DFT results

Within RPBE ΔSCF on r2SCAN+rVV10 geometries, a Cl atom (bonded to P; one of 2 alike) of intact adsorbed PCl3 on bare RuAl(110) (coverage 1.00 per nm²) (remark: its lab check passed, but had no case like this; at best metastable, as a reacted form is lower) is found to have a Cl 2p3/2 core-level binding energy relative to EF (calibrated against one experimental peak) of 198.89 eV.